{"compound": "gaseous ZrBr4", "system": "name: zirconium tetrabromide", "method": "PBE0-D3(BJ)//ωB97X-D3(BJ)", "remark": "not checked against measurements", "adiabatic ionization potential [eV]": 10.21, "EA_vert [eV]": 1.35, "AEA [eV]": 1.78, "anion vertical electron detachment energy (VEDE) [eV]": 2.19}
{"compound": "non-crystalline In–Ga–Zn oxide with [In]:[Ga]:[Zn] = 1:3:6", "system": "Zn atom (bonded to 5 O; 3.78 Å from the defect) at interstitial H (charge +1; as a hydroxyl; nearest metals Ga at 2.3 Å, Zn at 2.5 Å, In at 2.6 Å, In at 2.9 Å and Ga at 2.9 Å)", "method": "r²SCAN", "remark": "such values missed their lab check; a learned potential made the glass", "electric quadrupole interaction constant C_Q(⁶⁷Zn) [MHz]": 14.4, "quadrupole asymmetry parameter η": 0.82}
{"compound": "H_i in a-In-Ga-Zn-O (In:Ga:Zn = 10:1:1)", "system": "simulation cell of 177 atoms, sample ID 2, Fermi level at the conduction band bottom, energies vs. ½H2", "method": "r²SCAN", "remark": "a learned potential made the glass; not checked against measurements; the trap may ionise in a larger cell; includes a lasting rearrangement of the glass", "minimum formation energy across sites in the -1 charge state (O–H configuration with two electrons trapped nearby) [eV]": 1.03}
{"compound": "β-Si3N4(0001) substrate with reactive-site densities of 6.0 NH2/nm² and 6.0 NH/nm²", "system": "reaction N-H* + MoCl5 → N-MoCl4* + HCl (first ligand exchange), A = 1.50 nm² per surface cell", "method": "HSE06-D3(BJ)//r²SCAN+rVV10", "remark": "r2SCAN+rVV10 missed its lab check on barriers; a lower path may exist; includes a rearrangement after desorption", "ΔE‡_overall, largest rise from any state to a subsequent one, desorption step included [eV]": 0.29}
{"compound": "hydrogen–palladium neutral-atom pair in isolation", "system": "lowest-lying state found, taken as positive with the positive pole at Pd", "method": "scalar-relativistic r²SCAN", "dipole moment at R = 1.2 Å [D]": 1.45, "dipole moment at R = 1.3 Å [D]": 1.60}
{"compound": "reaction CH3CH2C(O)CHCCHC* + O* → CH3CH2C(O)CHCCC* + OH* on the Ir(211) surface", "method": "RPBE//rev-vdW-DF2", "activation energy relative to the separately adsorbed reactants [eV]": 1.98}
{"compound": "the reaction SiF* + H* → HF* + Si* on Mo/Si-terminated tetragonal MoSi2(110)", "method": "rev-vdW-DF2", "remark": "not checked against measurements", "energy change of the surface reaction, each species adsorbed on its own [eV]": 1.06}
{"compound": "Si(100)-(2×1), with one H on each dimer atom, after replacing 5.1 H per nm² by I", "system": "1.18 nm² cell", "method": "HSE06//r²SCAN+rVV10", "remark": "r2SCAN+rVV10 missed its lab check on level shifts", "shift of the vacuum level from the unmodified surface, relative to the potential deep in the slab [eV]": 0.58}
{"compound": "orthorhombic ordered Hf0.5Zr0.5O2", "space_group": "Cmmm, orthorhombic", "system": "Cr interstitial defect (Cr_i)", "method": "DD-RSH-CAM", "remark": "a lower state may be missing; less sure for a partly filled d or f shell; this method missed its lab check", "(+4/+3) charge transition level above the VBM [eV]": 0.76, "(+4/+3) charge transition level below the CBM [eV]": 5.69, "(+3/+2) charge transition level above the VBM [eV]": 4.32, "(+3/+2) charge transition level below the CBM [eV]": 2.13, "(+2/+1) charge transition level above the VBM [eV]": 5.46, "(+2/+1) charge transition level below the CBM [eV]": 0.99}
{"compound": "gaseous AsCl3⁺", "system": "doublet, cation of: arsenic trichloride", "method": "ωB97X-D3(BJ)", "Hirshfeld charge on As [e]": 0.59, "Hirshfeld (stockholder) charge of each Cl atom [e]": 0.14, "Hirshfeld spin on As": 0.47, "spin population (Hirshfeld) of each chlorine atom": 0.18}
{"compound": "amorphous In-Zn mixed oxide with a molar In-to-Zn ratio of 5:1", "system": "O atom (bonded to 3 In and 1 Zn at 2.11 to 2.26 Å), non-defective cell, melt-quench realization 2", "method": "LAK on r²SCAN geometries", "remark": "such values missed their lab check; a learned potential made the glass", "C_Q(¹⁷O) [MHz]": -1.31}
{"compound": "(benzene)(1,3-cyclohexadiene)ruthenium adsorbed on amorphous HfO2 with 6.7 OH per nm²", "system": "adsorbed without dissociation, 0.84/nm²", "method": "r²SCAN+rVV10", "remark": "one small patch, and a learned potential made the glass", "surface preparation energy (distortion to the adsorption geometry) [eV]": 0.04, "ΔE_def of the adsorbate [eV]": 0.03, "interaction energy between the deformed adsorbate and the deformed surface [eV]": -1.28, "non-local van der Waals contribution to the adsorption energy [eV]": -0.77}